Calculated properties

[Ni(CH2N5)2(OH)(H2O)3]⁻ dissolved in water, octahedral, triplet, ligand bound by 2 ring N; ligand, in any protonation state: 5-aminotetrazolate by B3LYP-D4/C-PCM with no outer waters (remark: a species may have a lower form) → shortest bond length from Ni to the ligand's ring N 2.051 Å, longest bond length from Ni to the ligand's ring N 2.058 Å, nickel–hydroxide bond length 2.052 Å, shortest Ni–OH2 bond length 2.149 Å, maximum Ni–O distance to coordinated water 2.249 Å